Computed values

crystal & space group & method & result \\
\hline
Ta6ZnGa2Al3 & C2 & r²SCAN & N(E) within ~0.4 eV of EF 0.385 states/eV per atom; maximum zone-centre vibrational frequency of the computational cell 381.4 cm^-1; ΔH_mix relative to Ta2ZnAl (Amm2) and Ta2GaAl (Amm2) -10.61 meV/atom \\
ordered Zr2Si0.5Ge0.5 & Imma & HSE & N(E) within ~0.4 eV of EF 0.580 states/eV per atom \\
Sc4AsP2Bi & P2/m & GGA-PBEsol & N(E) within ~0.4 eV of EF 0.240 states/eV per atom; shear modulus (VRH average) 48.92 GPa; polycrystalline Young's modulus (Hill) 124.2 GPa; maximum zone-centre vibrational frequency of the computational cell 331.8 cm^-1; Poisson's ratio from the Hill-averaged bulk and shear moduli 0.269; polycrystalline longitudinal sound velocity 5.378 km/s \\
MgHfAsP & P2/m & optB88-vdW & N(E) within ~0.4 eV of EF 0.180 states/eV per atom \\